Computed values

Within r2SCAN + spin-orbit coupling, electrons in the conduction band of triclinic LiMoS₂ (space group P1̄) (remark: The undoped crystal's own electrons and holes change the coefficient by 10 μV/K or more up to 10¹⁸ per cm³ at 900 K, and the second set's often at heavier doping and lower temperature too. Those values hang on the gap, and on giving electrons and holes the same relaxation time. r2SCAN usually makes a gap too narrow. HSE06 gives these bands a gap of 1.59 eV) is found to have a Seebeck coefficient S at room temperature and doping concentration 1e+18 cm⁻³ of -638 μV/K, a Seebeck coefficient S at room temperature and doping concentration 1e+19 cm⁻³ of -441 μV/K, a Seebeck coefficient S at room temperature and doping concentration 1e+20 cm⁻³ of -248 μV/K and a Seebeck coefficient S at room temperature and doping concentration 1e+21 cm⁻³ of -90 μV/K.
Within HSE06 + spin-orbit coupling, orthorhombic LaAsS (space group Pnma) is found to have a carrier concentration n = p in the undoped material at room temperature of 7.5e+17 per cm³, a carrier concentration n = p in the undoped material at 600 K of 5.4e+18 per cm³ and a carrier concentration n = p in the undoped material at 900 K of 1.4e+19 per cm³.